Simulation summary

AlInGa2N2As2 (Pm) by r2SCAN+rVV10 (remark: doubtful: it includes the strain energy of another functional's geometry) → enthalpy of mixing ΔH$_{mix}$ from the Pmc21 end members InGaNAs and AlGaNAs 28.69 meV per atom